RPBE run on monoclinic MgInPO5 (P21/c) finished: electron effective mass = 0.48 mₑ
LAK run on ZrTi3Co4Sb4 (P-43m) finished: electron effective mass = 1.97 mₑ